With HISS, we obtain for a vacant Zn site holding 2 added H near the interface between amorphous HfO2 and the amorphous InGaZn4O7 beneath it (2.2 angstroms inside the InGaZn4O7 (amorphous) from interface 1) (remark: one site in one model; shallow levels aren't counted; the passivant doesn't stay bonded at the defect; the defect moves or rebonds away from this site; includes a wider rearrangement of the stack) a stable charge with the Fermi level at the VBM of amorphous InGaZn4O7 of 4 e and a stable charge with the Fermi level at the CBM of amorphous InGaZn4O7 of 0.00 e.
Calculations on V_O + N near the interface of a-Al2O3 on a-InGaZn4O7 (0.1 angstroms inside the Al2O3 (amorphous) from interface 1) with HSE06 (remark: one site in one model; shallow levels aren't counted; includes a wider rearrangement of the stack) yield a stable charge with the Fermi level at the VBM of amorphous InGaZn4O7 of 3 e and a stable charge with the Fermi level at the CBM of amorphous InGaZn4O7 of -1 e.